Computed values

LAK predicts that orthorhombic ordered Hf0.25Ti0.75Si [#31] (Pmn21 atomic arrangement with 20% mixed pairs) (remark: doubtful: it includes the strain energy of another functional's geometry) has a relative energy vs. the P21/m ordering with 30% heteroatomic pairs of -6.706 meV atom⁻¹.